Calculated properties

An O atom (bonded to 2 In and 2 Zn; 2.76 Å from the defect) at an O vacancy holding two H (charge +2; as one H on metal and a hydroxyl; the missing O was bonded to 3 In and 1 Ga; nearest metals In at 2.1 Å, In at 2.2 Å, Ga at 2.3 Å, In at 2.4 Å and Ga at 3.4 Å) in amorphous-phase InGaZnO₄ was studied in DFT-r2SCAN (remark: not checked against measurements; a learned potential made the glass; without the cell's charged background, about 0.2 eV higher per unit of positive charge; with the core hole its sign may differ), where its initial-state O 1s binding-energy shift (relative to its element's mean in the defect-free film) equals -0.28 eV and its initial-state O 1s binding-energy shift (relative to the same atom without the defect) equals 0.28 eV.